First-principles data

Q: What does PBEsol on HSE06 geometries give for the Si_C–Oᵢ center in 4H-silicon carbide (P6₃mc) (4H polytype, charge -1, spin 1/2, on the hexagonal site of C, about Cs symmetry, nucleus: C with 4 Si at 1.88 to 1.89 Å, 3.22 Å from the atom with the most spin) (remark: this charge is never the stable one)?
A: The ¹³C isotropic hyperfine parameter a_iso is 26.9 MHz, the dipolar part of the ¹³C hyperfine interaction, (A∥ − A_iso)/2 is 4.09 MHz and the integrated spin magnetization in the atom's Voronoi volume is 0.047 electrons.